Relaxed structures from a DFT study of the reaction OH* + H2O2 → OOH* + H2O (surface group's replacement) on hydroxylated monoclinic HfO2(-111), with 2.3 terminal OH and 2.3 bridging OH per nm²

They can include metastable forms, forms that only their symmetry keeps from distorting, and reference structures, such as a clean host or a free molecule. Many lattices were held, and may come from another functional. Learned potentials proposed many of the starting structures, and made any amorphous part.

A slab (14 H, 36 Hf and 80 O atoms), relaxed in r2SCAN+rVV10 with the first 45 atoms held:
130
Lattice="11.8704 0 0 -4.9449 11.0328 0 0 0 25" pbc="T T F"
H 5.751 0.775 6.004
H 0.148 4.439 6
H 6.411 8.122 6.001
O 6.536 0.742 6.556
O 0.933 4.409 6.553
O 7.196 8.091 6.554
H 7.313 2.317 6.789
H 1.708 5.995 6.787
H -3.897 9.674 6.787
O 7.827 3.063 7.194
O 2.221 6.74 7.193
O -3.384 10.418 7.194
O 10.59 0.437 7.717
O 4.985 4.115 7.717
O -0.62 7.793 7.717
O 4.18 0.523 7.891
O -1.425 4.201 7.891
O 4.84 7.878 7.891
O 1.743 1.992 8.309
Hf 9.5 2.307 8.263
O 8.008 5.67 8.308
Hf 3.895 5.984 8.263
O 2.403 9.348 8.307
Hf -1.71 9.662 8.263
Hf 6.26 0.164 8.485
O 8.253 0.694 8.528
Hf 3.756 2.563 8.468
Hf 0.655 3.841 8.484
O 2.648 4.372 8.528
Hf -1.849 6.241 8.467
Hf 6.92 7.519 8.484
O -2.957 8.05 8.527
Hf 4.416 9.918 8.467
Hf 0.508 0.409 8.787
Hf 6.774 4.087 8.787
Hf 1.168 7.764 8.787
O 5.817 2.116 9.188
O 0.213 5.793 9.187
O 6.478 9.47 9.187
O -0.556 2.245 9.378
O 5.71 5.923 9.378
O 0.104 9.6 9.378
O 8.502 3.201 9.728
O 2.897 6.879 9.728
O -2.708 10.556 9.728
O 3.7 2.767 10.433
O -1.907 6.455 10.436
O 4.368 10.129 10.433
O 6.61 0.147 10.788
O 1.006 3.832 10.776
O 7.279 7.512 10.788
O 0.207 0.295 10.942
O 6.472 3.977 10.935
O 0.862 7.657 10.942
Hf 5.493 1.977 11.291
Hf -0.117 5.659 11.29
Hf 6.157 9.334 11.288
Hf -0.268 2.281 11.536
Hf 5.997 5.961 11.536
O 4.223 0.413 11.611
O -1.386 4.088 11.596
O 4.885 7.768 11.589
Hf 0.386 9.637 11.581
O 9.629 1.673 11.693
Hf 8.511 3.486 11.748
O 4.026 5.366 11.681
Hf 2.903 7.178 11.748
O -1.593 9.039 11.691
Hf -2.691 10.854 11.756
Hf 8.354 0.11 11.983
Hf 2.755 3.806 11.971
Hf -2.852 7.472 11.997
O 1.77 1.804 12.339
O 8.034 5.467 12.344
O 2.434 9.153 12.344
O 7.231 1.948 12.503
O 1.629 5.634 12.493
O -3.971 9.313 12.528
O 4.556 3.013 12.833
O -1.075 6.667 12.844
O 5.194 10.303 12.85
O -0.271 2.575 13.558
O 6.015 6.276 13.566
O 0.38 9.887 13.606
O 8.792 3.522 13.914
O 3.211 7.192 13.91
O -2.376 10.924 13.952
O 2.438 3.683 14.056
O -3.217 7.318 14.105
O 3.091 11.024 14.075
Hf 1.462 1.71 14.48
Hf 7.756 5.36 14.481
Hf 2.116 9.039 14.495
O -0.001 5.055 14.743
O 5.573 1.409 14.779
Hf 7.582 1.922 14.805
Hf 4.497 3.238 14.791
Hf 1.983 5.608 14.801
Hf -1.112 6.874 14.809
Hf -3.579 9.318 14.783
Hf 5.151 10.573 14.8
O 0.216 0.13 14.868
O 6.312 8.756 14.923
Hf -1.262 3.467 15.036
O 6.51 3.782 15.01
Hf 4.999 7.164 15.025
O 0.91 7.432 14.994
Hf -0.602 10.841 15.162
O -1.542 8.854 15.284
O 9.664 1.565 15.396
O 4.066 5.266 15.428
O 3.929 9.013 15.544
O 3.237 1.762 15.586
O -2.343 5.311 15.568
O 0.412 2.702 16.092
O 6.631 6.301 16.119
O 1.17 10.059 16.067
H 0.93 3.458 16.489
H 1.652 10.786 16.536
O 7.32 1.384 16.745
O 1.702 4.973 16.719
H 6.404 5.597 16.739
O -3.535 9.501 16.831
H -2.285 10.087 17.198
O -1.362 10.603 17.235
H 3.105 1.388 17.282
H 8.11 1.355 17.292
H 2.485 4.942 17.277
H -4.279 9.853 17.326
O 3.263 0.75 18.019

A slab (14 H, 36 Hf and 80 O atoms), relaxed in r2SCAN+rVV10 with the first 45 atoms held:
130
Lattice="11.8704 0 0 -4.9449 11.0328 0 0 0 25" pbc="T T F"
H 5.751 0.775 6.004
H 0.148 4.439 6
H 6.411 8.122 6.001
O 6.536 0.742 6.556
O 0.933 4.409 6.553
O 7.196 8.091 6.554
H 7.313 2.317 6.789
H 1.708 5.995 6.787
H -3.897 9.674 6.787
O 7.827 3.063 7.194
O 2.221 6.74 7.193
O -3.384 10.418 7.194
O 10.59 0.437 7.717
O 4.985 4.115 7.717
O -0.62 7.793 7.717
O 4.18 0.523 7.891
O -1.425 4.201 7.891
O 4.84 7.878 7.891
O 1.743 1.992 8.309
Hf 9.5 2.307 8.263
O 8.008 5.67 8.308
Hf 3.895 5.984 8.263
O 2.403 9.348 8.307
Hf -1.71 9.662 8.263
Hf 6.26 0.164 8.485
O 8.253 0.694 8.528
Hf 3.756 2.563 8.468
Hf 0.655 3.841 8.484
O 2.648 4.372 8.528
Hf -1.849 6.241 8.467
Hf 6.92 7.519 8.484
O -2.957 8.05 8.527
Hf 4.416 9.918 8.467
Hf 0.508 0.409 8.787
Hf 6.774 4.087 8.787
Hf 1.168 7.764 8.787
O 5.817 2.116 9.188
O 0.213 5.793 9.187
O 6.478 9.47 9.187
O -0.556 2.245 9.378
O 5.71 5.923 9.378
O 0.104 9.6 9.378
O 8.502 3.201 9.728
O 2.897 6.879 9.728
O -2.708 10.556 9.728
O 3.698 2.762 10.43
O -1.91 6.443 10.433
O 4.37 10.129 10.437
O 6.61 0.144 10.796
O 1.003 3.83 10.774
O 7.278 7.521 10.791
O 0.21 0.292 10.944
O 6.468 3.975 10.931
O 0.861 7.66 10.945
Hf 5.495 1.977 11.289
Hf -0.113 5.654 11.287
Hf 6.151 9.338 11.287
Hf -0.267 2.278 11.539
Hf 5.994 5.959 11.533
O 4.225 0.412 11.608
O -1.383 4.084 11.608
O 4.884 7.772 11.592
Hf 0.382 9.638 11.607
O 9.629 1.668 11.688
Hf 8.51 3.479 11.748
O 4.024 5.37 11.679
Hf 2.899 7.182 11.748
O -1.601 9.038 11.693
Hf -2.68 10.867 11.757
Hf 8.352 0.111 11.992
Hf 2.754 3.808 11.966
Hf -2.848 7.459 11.982
O 1.769 1.808 12.339
O 8.026 5.457 12.334
O 2.434 9.158 12.349
O 7.23 1.947 12.499
O 1.627 5.64 12.485
O -3.971 9.318 12.55
O 4.554 3.014 12.822
O -1.079 6.66 12.834
O 5.211 10.31 12.862
O -0.279 2.54 13.566
O 6.008 6.275 13.562
O 0.368 9.875 13.634
O 8.784 3.515 13.916
O 3.2 7.197 13.911
O 2.431 3.698 14.041
O -2.372 10.937 13.951
O -3.24 7.296 14.074
O 3.092 11.025 14.081
Hf 1.47 1.708 14.495
Hf 7.75 5.353 14.474
Hf 2.103 9.044 14.499
O -0.006 5.044 14.727
Hf -3.57 9.309 14.697
O 5.57 1.426 14.801
Hf 7.566 1.92 14.819
Hf 4.491 3.244 14.78
Hf 1.974 5.611 14.797
Hf -1.121 6.861 14.797
Hf 5.159 10.574 14.813
O 0.25 0.102 14.963
Hf -1.266 3.457 15.032
O 6.506 3.791 15.015
Hf 4.993 7.161 15.02
O 0.894 7.43 15
O 6.329 8.752 14.957
O -1.608 8.823 15.242
Hf -0.61 10.847 15.264
O 9.674 1.555 15.4
O 4.059 5.277 15.434
O 3.938 9.017 15.541
O 3.216 1.818 15.578
O -2.349 5.31 15.564
O 0.402 2.708 16.1
O 6.616 6.292 16.126
O 1.193 10.052 16.09
H 0.924 3.465 16.489
H 1.66 10.77 16.578
O 1.693 4.984 16.718
H 6.355 5.549 16.684
O 7.359 1.418 16.768
O -3.638 9.196 16.929
O -1.501 10.507 17.083
H 8.179 1.384 17.269
H 2.487 4.953 17.26
H -2.878 9.725 17.317
H 3.656 1.338 17.354
H 7.413 9.448 17.367
O 4.225 0.586 17.619

A slab (14 H, 36 Hf and 80 O atoms), relaxed in r2SCAN+rVV10 with the first 45 atoms held:
130
Lattice="11.8704 0 0 -4.9449 11.0328 0 0 0 25" pbc="T T F"
H 5.751 0.775 6.004
H 0.148 4.439 6
H 6.411 8.122 6.001
O 6.536 0.742 6.556
O 0.933 4.409 6.553
O 7.196 8.091 6.554
H 7.313 2.317 6.789
H 1.708 5.995 6.787
H -3.897 9.674 6.787
O 7.827 3.063 7.194
O 2.221 6.74 7.193
O -3.384 10.418 7.194
O 10.59 0.437 7.717
O 4.985 4.115 7.717
O -0.62 7.793 7.717
O 4.18 0.523 7.891
O -1.425 4.201 7.891
O 4.84 7.878 7.891
O 1.743 1.992 8.309
Hf 9.5 2.307 8.263
O 8.008 5.67 8.308
Hf 3.895 5.984 8.263
O 2.403 9.348 8.307
Hf -1.71 9.662 8.263
Hf 6.26 0.164 8.485
O 8.253 0.694 8.528
Hf 3.756 2.563 8.468
Hf 0.655 3.841 8.484
O 2.648 4.372 8.528
Hf -1.849 6.241 8.467
Hf 6.92 7.519 8.484
O -2.957 8.05 8.527
Hf 4.416 9.918 8.467
Hf 0.508 0.409 8.787
Hf 6.774 4.087 8.787
Hf 1.168 7.764 8.787
O 5.817 2.116 9.188
O 0.213 5.793 9.187
O 6.478 9.47 9.187
O -0.556 2.245 9.378
O 5.71 5.923 9.378
O 0.104 9.6 9.378
O 8.502 3.201 9.728
O 2.897 6.879 9.728
O -2.708 10.556 9.728
O 3.7 2.763 10.433
O -1.91 6.443 10.432
O 4.366 10.124 10.439
O 6.611 0.146 10.795
O 1.005 3.83 10.775
O 7.274 7.518 10.792
O 0.209 0.294 10.942
O 6.469 3.973 10.933
O 0.862 7.659 10.944
Hf 5.496 1.977 11.291
Hf -0.112 5.654 11.286
Hf 6.148 9.339 11.291
Hf -0.269 2.279 11.537
Hf 5.994 5.957 11.536
O 4.225 0.413 11.609
O -1.384 4.084 11.607
O 4.886 7.77 11.609
Hf 0.384 9.637 11.599
O 9.626 1.67 11.683
Hf 8.511 3.478 11.748
O 4.022 5.368 11.674
Hf 2.898 7.181 11.749
O -1.599 9.038 11.686
Hf -2.683 10.865 11.751
Hf 8.352 0.11 11.996
Hf 2.756 3.806 11.97
Hf -2.849 7.463 11.981
O 1.769 1.809 12.338
O 8.03 5.458 12.333
O 2.432 9.156 12.354
O 7.23 1.946 12.509
O 1.628 5.637 12.488
O -3.968 9.317 12.538
O 4.559 3.015 12.832
O -1.078 6.662 12.83
O 5.208 10.326 12.86
O -0.281 2.54 13.565
O 5.999 6.233 13.569
O 0.363 9.869 13.624
O 8.785 3.519 13.918
O 3.197 7.194 13.914
O -2.381 10.929 13.932
O 2.434 3.692 14.049
O -3.24 7.298 14.076
O 3.09 11.021 14.087
Hf 1.466 1.707 14.489
Hf 7.752 5.349 14.469
Hf 2.096 9.047 14.508
O -0.005 5.043 14.723
Hf -3.587 9.315 14.701
O 5.567 1.413 14.812
Hf 7.571 1.916 14.826
Hf 4.496 3.24 14.793
Hf 1.977 5.608 14.801
Hf -1.116 6.861 14.79
Hf 5.159 10.566 14.82
O 0.248 0.101 14.942
O 6.311 8.734 14.858
Hf -1.265 3.456 15.034
O 6.512 3.786 15.04
Hf 4.988 7.162 15.014
O 0.896 7.428 15.004
O -1.599 8.823 15.239
Hf -0.64 10.845 15.221
O 9.668 1.559 15.4
O 4.062 5.273 15.441
O 3.936 9.012 15.546
O 3.228 1.791 15.57
O -2.348 5.317 15.569
O 0.41 2.71 16.09
O 6.642 6.329 16.137
O 1.156 10.059 16.09
H 0.927 3.467 16.487
H 1.642 10.784 16.557
O 1.687 4.982 16.719
H 6.384 5.592 16.705
O 7.338 1.373 16.763
O -3.757 9.225 16.915
O -1.631 10.519 17.025
H -2.872 9.683 17.203
H 8.133 1.33 17.301
H 2.472 4.952 17.274
H 8.043 8.345 17.304
H 3.139 1.331 17.373
O 3.434 0.602 17.955

A slab (14 H, 36 Hf and 80 O atoms), relaxed in r2SCAN+rVV10 with the first 45 atoms held:
130
Lattice="11.8704 0 0 -4.9449 11.0328 0 0 0 25" pbc="T T F"
H 5.751 0.775 6.004
H 0.148 4.439 6
H 6.411 8.122 6.001
O 6.536 0.742 6.556
O 0.933 4.409 6.553
O 7.196 8.091 6.554
H 7.313 2.317 6.789
H 1.708 5.995 6.787
H -3.897 9.674 6.787
O 7.827 3.063 7.194
O 2.221 6.74 7.193
O -3.384 10.418 7.194
O 10.59 0.437 7.717
O 4.985 4.115 7.717
O -0.62 7.793 7.717
O 4.18 0.523 7.891
O -1.425 4.201 7.891
O 4.84 7.878 7.891
O 1.743 1.992 8.309
Hf 9.5 2.307 8.263
O 8.008 5.67 8.308
Hf 3.895 5.984 8.263
O 2.403 9.348 8.307
Hf -1.71 9.662 8.263
Hf 6.26 0.164 8.485
O 8.253 0.694 8.528
Hf 3.756 2.563 8.468
Hf 0.655 3.841 8.484
O 2.648 4.372 8.528
Hf -1.849 6.241 8.467
Hf 6.92 7.519 8.484
O -2.957 8.05 8.527
Hf 4.416 9.918 8.467
Hf 0.508 0.409 8.787
Hf 6.774 4.087 8.787
Hf 1.168 7.764 8.787
O 5.817 2.116 9.188
O 0.213 5.793 9.187
O 6.478 9.47 9.187
O -0.556 2.245 9.378
O 5.71 5.923 9.378
O 0.104 9.6 9.378
O 8.502 3.201 9.728
O 2.897 6.879 9.728
O -2.708 10.556 9.728
O 3.703 2.775 10.431
O -1.914 6.45 10.435
O 4.368 10.122 10.441
O 6.616 0.147 10.79
O 1.002 3.833 10.773
O 7.278 7.519 10.8
O 0.204 0.29 10.946
O 6.472 3.976 10.934
O 0.863 7.66 10.942
Hf 5.493 1.974 11.289
Hf -0.12 5.657 11.28
Hf 6.161 9.337 11.302
Hf -0.268 2.279 11.536
Hf 5.994 5.96 11.536
O 4.219 0.417 11.583
O -1.384 4.081 11.61
O 4.886 7.771 11.612
Hf 0.379 9.643 11.582
O 9.625 1.667 11.684
Hf 8.511 3.475 11.744
O 4.024 5.371 11.681
Hf 2.898 7.183 11.747
O -1.596 9.039 11.684
Hf -2.696 10.857 11.756
Hf 8.353 0.105 11.995
Hf 2.754 3.806 11.967
Hf -2.857 7.482 12.012
O 1.762 1.819 12.33
O 8.034 5.459 12.339
O 2.422 9.154 12.362
O 7.228 1.944 12.51
O 1.628 5.637 12.489
O -3.967 9.312 12.57
O 4.559 3.014 12.831
O -1.079 6.658 12.824
O 5.201 10.315 12.867
O -0.285 2.52 13.569
O 6.009 6.242 13.575
O 0.376 9.929 13.604
O 8.786 3.515 13.912
O 3.2 7.202 13.908
O -2.375 10.949 13.878
O 2.44 3.685 14.054
O -3.229 7.296 14.113
O 3.084 11.02 14.092
Hf 1.466 1.701 14.485
Hf 7.767 5.345 14.455
Hf 2.078 9.059 14.51
O 0.001 5.03 14.712
O 5.564 1.412 14.8
Hf 7.565 1.914 14.815
Hf 4.5 3.239 14.789
Hf 1.983 5.607 14.79
Hf -1.11 6.834 14.778
Hf 5.163 10.563 14.822
O 0.247 0.099 14.943
O 6.316 8.745 14.913
Hf -3.535 9.349 14.856
Hf -1.264 3.444 15.038
O 6.515 3.791 15.047
Hf 4.978 7.177 14.998
O 0.907 7.423 14.99
O -1.491 8.803 15.151
Hf -0.682 10.845 15.162
O 9.659 1.559 15.41
O 4.066 5.283 15.437
O 3.913 9.018 15.546
O 3.25 1.786 15.582
O -2.349 5.294 15.584
O 0.417 2.719 16.087
O 1.07 10.061 16.116
O 6.618 6.298 16.169
H 0.93 3.485 16.475
O -2.324 10.405 16.534
H 1.587 10.801 16.53
O 1.687 4.989 16.713
H 6.32 5.527 16.669
O 7.318 1.348 16.754
H 7.572 7.502 16.836
O 8.021 8.387 16.833
H 2.386 1.173 17.095
H 8.129 1.291 17.268
H 2.473 4.957 17.266
O 1.963 0.346 17.402
H -3.103 8.459 17.439

A slab (14 H, 36 Hf and 80 O atoms), relaxed in r2SCAN+rVV10 with the first 45 atoms held:
130
Lattice="11.8704 0 0 -4.9449 11.0328 0 0 0 25" pbc="T T F"
H 5.751 0.775 6.004
H 0.148 4.439 6
H 6.411 8.122 6.001
O 6.536 0.742 6.556
O 0.933 4.409 6.553
O 7.196 8.091 6.554
H 7.313 2.317 6.789
H 1.708 5.995 6.787
H -3.897 9.674 6.787
O 7.827 3.063 7.194
O 2.221 6.74 7.193
O -3.384 10.418 7.194
O 10.59 0.437 7.717
O 4.985 4.115 7.717
O -0.62 7.793 7.717
O 4.18 0.523 7.891
O -1.425 4.201 7.891
O 4.84 7.878 7.891
O 1.743 1.992 8.309
Hf 9.5 2.307 8.263
O 8.008 5.67 8.308
Hf 3.895 5.984 8.263
O 2.403 9.348 8.307
Hf -1.71 9.662 8.263
Hf 6.26 0.164 8.485
O 8.253 0.694 8.528
Hf 3.756 2.563 8.468
Hf 0.655 3.841 8.484
O 2.648 4.372 8.528
Hf -1.849 6.241 8.467
Hf 6.92 7.519 8.484
O -2.957 8.05 8.527
Hf 4.416 9.918 8.467
Hf 0.508 0.409 8.787
Hf 6.774 4.087 8.787
Hf 1.168 7.764 8.787
O 5.817 2.115 9.188
O 0.213 5.793 9.187
O 6.478 9.47 9.187
O -0.555 2.245 9.378
O 5.71 5.923 9.378
O 0.105 9.6 9.378
O 8.502 3.201 9.729
O 2.897 6.879 9.728
O -2.708 10.556 9.728
O 3.703 2.766 10.436
O -1.904 6.449 10.434
O 4.356 10.123 10.439
O 6.617 0.151 10.791
O 1.007 3.831 10.78
O 7.268 7.51 10.789
O 0.207 0.299 10.94
O 6.473 3.972 10.94
O 0.865 7.654 10.936
Hf 5.498 1.976 11.296
Hf -0.115 5.657 11.293
Hf 6.136 9.345 11.314
Hf -0.268 2.28 11.54
Hf 5.998 5.957 11.537
Hf 0.393 9.637 11.541
O 4.226 0.414 11.61
O -1.384 4.093 11.604
O 4.882 7.764 11.622
O 9.627 1.683 11.684
O 4.017 5.361 11.672
O -1.589 9.039 11.673
Hf -2.696 10.855 11.746
Hf 8.512 3.492 11.751
Hf 2.902 7.172 11.75
Hf 8.377 0.107 12.011
Hf 2.756 3.797 11.981
Hf -2.852 7.471 11.979
O 1.77 1.802 12.345
O 8.035 5.477 12.345
O 2.416 9.151 12.358
O 7.241 1.942 12.518
O 1.628 5.628 12.501
O -3.97 9.307 12.509
O 4.55 3.008 12.844
O -1.065 6.685 12.846
O 5.199 10.344 12.869
O -0.269 2.571 13.563
O 5.985 6.19 13.571
O 0.361 9.882 13.578
O 8.791 3.546 13.913
O 3.184 7.203 13.913
O -2.401 10.888 13.906
O 2.427 3.665 14.078
O -3.194 7.334 14.086
O 3.081 10.997 14.114
Hf 1.465 1.699 14.494
Hf 7.734 5.355 14.498
Hf 2.106 9.036 14.504
O 5.585 1.392 14.743
O -0.018 5.085 14.741
O 6.243 8.736 14.736
Hf -3.631 9.301 14.741
Hf 7.584 1.932 14.8
Hf 4.487 3.213 14.809
Hf 1.976 5.609 14.798
Hf -1.124 6.893 14.811
O 0.24 0.108 14.914
Hf 5.139 10.59 14.901
Hf -1.265 3.48 15.029
O 6.504 3.77 15.012
Hf 4.996 7.138 15.014
O 0.886 7.454 15.005
Hf -0.609 10.83 15.04
O 9.65 1.605 15.365
O 4.052 5.248 15.398
O -1.602 8.928 15.414
O 3.255 1.665 15.568
O -2.349 5.347 15.573
O 3.877 8.969 15.605
O 0.412 2.716 16.081
O 6.672 6.383 16.099
O 1.061 10.068 16.096
H 0.927 3.462 16.494
H 7.167 7.111 16.529
H 1.583 10.828 16.488
O 7.319 1.286 16.714
O 1.694 5.012 16.723
O 7.861 8.931 16.765
H 6.603 9.798 17.123
O 5.767 10.39 17.083
H 8.095 1.214 17.279
H 2.48 4.972 17.276
H 4.238 9.311 17.284
H -3.253 8.959 17.359
O 4.827 9.719 17.967

A slab (14 H, 36 Hf and 80 O atoms), relaxed in r2SCAN+rVV10 with the first 45 atoms held:
130
Lattice="11.8704 0 0 -4.9449 11.0328 0 0 0 25" pbc="T T F"
H 5.751 0.775 6.004
H 0.148 4.439 6
H 6.411 8.122 6.001
O 6.536 0.742 6.556
O 0.933 4.409 6.553
O 7.196 8.091 6.554
H 7.313 2.317 6.789
H 1.708 5.995 6.787
H -3.897 9.674 6.787
O 7.827 3.063 7.194
O 2.221 6.74 7.193
O -3.384 10.418 7.194
O 10.59 0.437 7.717
O 4.985 4.115 7.717
O -0.62 7.793 7.717
O 4.18 0.523 7.891
O -1.425 4.201 7.891
O 4.84 7.878 7.891
O 1.743 1.992 8.309
Hf 9.5 2.307 8.263
O 8.008 5.67 8.308
Hf 3.895 5.984 8.263
O 2.403 9.348 8.307
Hf -1.71 9.662 8.263
Hf 6.26 0.164 8.485
O 8.253 0.694 8.528
Hf 3.756 2.563 8.468
Hf 0.655 3.841 8.484
O 2.648 4.372 8.528
Hf -1.849 6.241 8.467
Hf 6.92 7.519 8.484
O -2.957 8.05 8.527
Hf 4.416 9.918 8.467
Hf 0.508 0.409 8.787
Hf 6.774 4.087 8.787
Hf 1.168 7.764 8.787
O 5.817 2.115 9.188
O 0.213 5.793 9.187
O 6.478 9.47 9.187
O -0.555 2.245 9.378
O 5.71 5.923 9.378
O 0.105 9.6 9.378
O 8.502 3.201 9.729
O 2.897 6.879 9.728
O -2.708 10.556 9.728
O 3.704 2.769 10.436
O -1.906 6.448 10.434
O 4.359 10.127 10.438
O 6.619 0.151 10.791
O 1.006 3.829 10.779
O 7.27 7.511 10.789
O 0.207 0.299 10.94
O 6.472 3.975 10.94
O 0.865 7.654 10.938
Hf 5.497 1.978 11.296
Hf -0.114 5.656 11.292
Hf 6.138 9.344 11.308
Hf -0.268 2.28 11.54
Hf 5.996 5.961 11.543
Hf 0.395 9.637 11.541
O 4.225 0.415 11.604
O -1.385 4.093 11.606
O 4.88 7.766 11.61
O 9.628 1.684 11.689
O 4.02 5.36 11.678
O -1.588 9.04 11.677
Hf -2.696 10.854 11.746
Hf 8.51 3.494 11.751
Hf 2.903 7.171 11.753
Hf 8.376 0.108 12.008
Hf 2.755 3.797 11.981
Hf -2.852 7.472 11.98
O 1.771 1.801 12.344
O 8.03 5.478 12.349
O 2.423 9.15 12.358
O 7.24 1.946 12.515
O 1.626 5.622 12.5
O -3.973 9.307 12.515
O 4.548 3.006 12.845
O -1.063 6.682 12.844
O 5.201 10.336 12.866
O -0.261 2.573 13.564
O 5.988 6.231 13.577
O 0.372 9.896 13.572
O 8.792 3.547 13.913
O 3.185 7.185 13.909
O -2.395 10.893 13.904
O 2.428 3.663 14.081
O -3.188 7.341 14.085
O 3.085 11.009 14.109
Hf 1.469 1.693 14.491
Hf 7.729 5.366 14.5
Hf 2.116 9.032 14.506
O 5.589 1.402 14.748
O -0.014 5.08 14.744
Hf -3.62 9.307 14.75
Hf 7.587 1.936 14.8
Hf 4.487 3.217 14.811
Hf 1.979 5.605 14.8
Hf -1.119 6.894 14.807
O 6.26 8.758 14.809
O 0.249 0.111 14.931
Hf 5.124 10.561 14.89
Hf -1.27 3.485 15.017
O 6.503 3.778 15.002
Hf 4.989 7.15 15.043
O 0.891 7.449 15.004
Hf -0.599 10.833 15.035
O 9.663 1.611 15.375
O 4.055 5.251 15.409
O -1.573 8.932 15.4
O 3.892 8.969 15.55
O 3.255 1.666 15.572
O -2.349 5.352 15.569
O 0.39 2.693 16.107
O 6.678 6.381 16.104
O 1.067 10.07 16.091
H 0.912 3.445 16.503
H 7.195 7.105 16.519
H 1.592 10.823 16.486
O 7.325 1.298 16.714
O 1.692 4.989 16.721
O -3.885 8.836 16.765
H 8.118 1.181 17.246
O 5.441 10.813 17.153
H 10.996 0.519 17.327
H 2.477 4.958 17.276
H -3.063 8.811 17.267
H 6.721 9.404 17.532
O 5.897 9.741 18.018

A slab (14 H, 36 Hf and 80 O atoms), relaxed in r2SCAN+rVV10 with the first 45 atoms held:
130
Lattice="11.8704 0 0 -4.9449 11.0328 0 0 0 25" pbc="T T F"
H 5.751 0.775 6.004
H 0.148 4.439 6
H 6.411 8.122 6.001
O 6.536 0.742 6.556
O 0.933 4.409 6.553
O 7.196 8.091 6.554
H 7.313 2.317 6.789
H 1.708 5.995 6.787
H -3.897 9.674 6.787
O 7.827 3.063 7.194
O 2.221 6.74 7.193
O -3.384 10.418 7.194
O 10.59 0.437 7.717
O 4.985 4.115 7.717
O -0.62 7.793 7.717
O 4.18 0.523 7.891
O -1.425 4.201 7.891
O 4.84 7.878 7.891
O 1.743 1.992 8.309
Hf 9.5 2.307 8.263
O 8.008 5.67 8.308
Hf 3.895 5.984 8.263
O 2.403 9.348 8.307
Hf -1.71 9.662 8.263
Hf 6.26 0.164 8.485
O 8.253 0.694 8.528
Hf 3.756 2.563 8.468
Hf 0.655 3.841 8.484
O 2.648 4.372 8.528
Hf -1.849 6.241 8.467
Hf 6.92 7.519 8.484
O -2.957 8.05 8.527
Hf 4.416 9.918 8.467
Hf 0.508 0.409 8.787
Hf 6.774 4.087 8.787
Hf 1.168 7.764 8.787
O 5.817 2.115 9.188
O 0.213 5.793 9.187
O 6.478 9.47 9.187
O -0.555 2.245 9.378
O 5.71 5.923 9.378
O 0.105 9.6 9.378
O 8.502 3.201 9.729
O 2.897 6.879 9.728
O -2.708 10.556 9.728
O 3.697 2.767 10.435
O -1.903 6.444 10.436
O 4.357 10.115 10.434
O 6.609 0.149 10.781
O 1.007 3.829 10.786
O 7.27 7.506 10.788
O 0.205 0.295 10.937
O 6.471 3.979 10.94
O 0.866 7.654 10.936
Hf 5.49 1.98 11.291
Hf -0.113 5.657 11.295
Hf 6.151 9.332 11.293
Hf -0.268 2.277 11.542
Hf 0.389 9.633 11.542
O 4.223 0.412 11.615
O -1.377 4.09 11.619
Hf 5.996 5.958 11.565
O 4.885 7.768 11.626
O 9.624 1.682 11.67
Hf 8.512 3.494 11.748
O 4.019 5.364 11.685
O -1.59 9.037 11.676
Hf 2.907 7.175 11.752
Hf -2.701 10.849 11.751
Hf 8.357 0.12 11.978
Hf 2.753 3.796 11.986
Hf -2.852 7.47 11.986
O 1.764 1.793 12.348
O 8.043 5.473 12.345
O 2.422 9.153 12.353
O 7.235 1.953 12.496
O 1.637 5.634 12.505
O -3.978 9.302 12.513
O 4.544 3.005 12.836
O -1.056 6.686 12.843
O 5.21 10.366 12.837
O -0.287 2.52 13.575
O 6.003 6.211 13.595
O 0.371 9.885 13.575
O 8.798 3.523 13.915
O 3.196 7.228 13.94
O -2.418 10.879 13.917
O 2.405 3.641 14.075
O -3.18 7.33 14.084
O 3.081 11.026 14.065
Hf 1.465 1.682 14.506
Hf 7.733 5.349 14.493
Hf 2.114 9.052 14.508
O 5.592 1.384 14.729
O -0.007 5.069 14.734
Hf 7.582 1.929 14.795
Hf 4.485 3.205 14.799
Hf 1.991 5.602 14.798
Hf -1.111 6.886 14.808
O 6.237 8.746 14.762
Hf -3.63 9.279 14.79
Hf 5.148 10.588 14.798
O 0.24 0.089 15.01
Hf -1.26 3.472 15.032
O 6.507 3.765 15.013
O 0.899 7.45 14.999
Hf -0.611 10.826 15.035
Hf 4.971 7.168 15.07
O 4.067 5.208 15.317
O 9.655 1.575 15.408
O -1.565 8.926 15.406
O 3.258 1.654 15.57
O -2.336 5.333 15.566
O 3.904 9.085 15.574
O 0.416 2.718 16.094
O 6.733 6.365 16.115
O 1.065 10.075 16.098
H 0.941 3.461 16.497
H 7.249 7.158 16.458
H 1.583 10.831 16.492
O 7.298 1.324 16.723
O 1.729 5.02 16.722
O 7.947 8.655 16.724
H 8.096 1.286 17.259
H 2.513 5.027 17.282
O 4.371 7.167 17.269
H -3.122 8.609 17.254
H 5.803 5.987 17.524
H 4.518 8.003 17.739
O 5.014 6.172 18.108
